HSE06@PBE predicts that cesium lithium sulfate (P63) has a theoretical minimum direct energy gap of 7.175 eV. r2SCAN+rVV10 predicts that Pd3Nb2S8 (Pbam) (on the lattice of Pd3Nb2Se8) (remark: doubtful: a control may not isolate what it is meant to, or may not be quite as described) has a theoretical E_g of 0.82 eV. DFT (PBE) predicts that the zirconium molybdenum chromium nitride Zr3Mo2CrN6 (P3m1) (remark: not the ground state; doubtful: it includes the strain energy of another functional's geometry) has an enthalpy of formation of -0.82 eV/atom. DFT-LDA predicts that Co4Al3Fe (Im-3m) has an average DOS within approximately ±0.2 eV of the Fermi level of 0.494 states/eV per atom, a near-E_F spin polarization of 44.90 % and a largest on-site spin moment of 2.561 μ_B.